First-principles data

Q: What does r2SCAN with HSE06 band edges give for tin at the indium position (Sn_In) in indium molybdenum oxide (In2MoO6) (space group P42/mnm) (remark: further charges may be stable; Its formation energy is below zero at every Fermi level, so either the crystal takes up this defect in bulk, or a competing phase that would limit it isn't listed)?
A: The (0/+) thermodynamic transition level above the valence band edge is 1.98 eV and the (0/+) thermodynamic transition level below the conduction band edge is 0.33 eV.

Q: What does HSE give for the strontium–titanium complex (Sr_Zr–Ti_Zr) in monoclinic zirconia (space group P21/c) (remark: the host may rearrange around Sr_Zr–Ti_Zr(0))?
A: The (2-/0) thermodynamic transition level above the valence band edge is 1.45 eV and the (2-/0) thermodynamic transition level below the conduction band edge is 3.76 eV.

Task: estimate the HSE result for the (1 1 0) surface of distrontium cerate (Sr2CeO4) (space group Pbam) (Sr-terminated, with O beneath, from the bulk band edges).
Answer: E_vac − E_VBM 4.58 eV

Q: What does r²SCAN give for Ba5Ru2O10 (space group P63/mmc)?
A: The NN Ru–O separation is 1.89 Å and the NN Ba–O separation is 2.42 Å.

Q: What does HSE give for nitrogen at the oxygen position (N_O) in wurtzite zinc oxide (space group P63mc) (remark: the host may rearrange around N_O(+3))?
A: The total spin moment for q = +3 is 2 μ_B.

Task: estimate the r²SCAN result for perovskite PuCrO3(1 0 0) surface (terminated by 2 O, with Pu beneath).
Answer: site-projected magnetic moment of the outermost Pu atoms 4.37 μ_B and site-projected magnetic moment of the outermost Cr atoms 2.28 μ_B

Q: What does r²SCAN give for the (0 0 1) surface of La2Ni2Zn3Al intermetallic (space group Cm) (Zn-terminated, with LaNi beneath)?
A: The vacuum work function is 3.93 eV.

Q: What does r2SCAN with HSE06 band edges give for N on O's site in BaW2TeO9 (space group P21) (site 2a at 0.21 0.68 0.06)?
A: The zero-phonon line for electron capture in charge state 0 is 2.84 eV, the E_rel (e⁻ capture at q = 0) is 1.15 eV, the mean phonon energy ħω for electron capture at q = 0 is 55 meV, the lower-bound Huang-Rhys factor for capture of an electron by the defect with charge 0 is 20.9, the classical barrier for electron capture by multiphonon emission at a center of charge 0 is 0.62 eV and the E_em (radiative e⁻ capture, initial charge 0) is 1.69 eV.

Q: What does r²SCAN give for the (0 1 1) surface of potassium chlorate (KClO3) (space group Pnma) (O-terminated, with O and Cl beneath)?
A: The outward displacement of the outermost O atoms relative to the slab centre is 0.13 Å.

Q: What does HSE give for a random alloy of Ca0.625Sr0.375SnO3 (space group Pnma)?
A: The calculated band gap E_g is 3.90 eV.

Task: estimate the r2SCAN with HSE06 band edges result for a rubidium vacancy (V_Rb) in rubidium zirconium phosphate (RbZr2(PO4)3) (space group R-3c) (remark: further charges may be stable).
Answer: (-/0) thermodynamic transition level above the valence band edge 1.20 eV and (-/0) thermodynamic transition level below the conduction band edge 5.12 eV

Q: What does r2SCAN+rVV10 with HSE06 band edges give for interstitial tellurium (Te_i) in zinc beryllium telluride (Zn3BeTe4) (space group I-42m) (at the chemical potential limit most favorable to the defect) (remark: further charges may be stable)?
A: The midgap formation energy is 2.85 eV.

Task: estimate the r²SCAN result for a self-trapped electron in MgZn3S4 (space group I-42m) (remark: no self-trapped carrier was found).
Answer: trapping energy 0.00 eV

Q: What does r2SCAN+rVV10 with HSE06 band edges give for hydrogen at an interstitial site (H_i) in strontium calcium bismuth nitride (SrCa2BiN) (space group P4/mmm) (at the chemical potential limit most favorable to the defect) (remark: further charges may be stable)?
A: The midgap formation energy is 0.39 eV.

Task: estimate the HSE result for the (1 0 0) surface of strontium aluminate (SrAl2O4) (space group C2) (Sr-terminated, with 2 O beneath, from the bulk band edges).
Answer: E_vac − E_CBM 0.51 eV

Q: What does PBE0 give for the yttrium–hydrogen complex (Y_Zr–H_i) in zirconium silicate (ZrSiO4) (space group I41/amd)?
A: The pairing energy (positive = bound) for Y_Zr^- + H_i^+ ⇌ (Y_Zr–H_i)^0 is 0.46 eV and the pairing energy (positive = bound) for Y_Zr^- + H_i^- ⇌ (Y_Zr–H_i)^2- is -0.23 eV.